Q: What does HSE give for IrN2 (Pnnm)?
A: The softest optical mode frequency at q = 0 (negative if unstable) is 178.0 cm^-1.

Task: estimate the GGA-PBEsol result for Pt2Mo-type VNi2.
Answer: softest optical mode frequency at q = 0 (negative if unstable) 191.0 cm^-1

Q: What does WC give for Ti2N2O (I4/mmm)?
A: The softest optical mode frequency at q = 0 (negative if unstable) is 194.2 cm^-1.

Q: What does PBEsol+D3 give for Cl3F (Cmc2_1) (P = 2 GPa)?
A: The softest optical mode frequency at q = 0 (negative if unstable) is -39.78 cm^-1.

Task: estimate the PET-OMat-S (machine-learned potential) result for NiV2O6 (C2/m) (remark: doubtful: it relaxed to a cell whose proportions differ from the given one's by over 8%).
Answer: softest optical mode frequency at q = 0 (negative if unstable) 86.41 cm^-1

Q: What does PET-MAD-S 1.6 (machine-learned potential) give for KGaTe2 (I4/mcm)?
A: The softest optical mode frequency at q = 0 (negative if unstable) is 61.35 cm^-1.

Q: What does r2SCAN+D3(BJ) give for Bi4Te4I3Cl (Cm)?
A: The softest optical mode frequency at q = 0 (negative if unstable) is 15.88 cm^-1.

Task: estimate the r²SCAN result for Al2GaP3 (R3).
Answer: softest optical mode frequency at q = 0 (negative if unstable) 99.48 cm^-1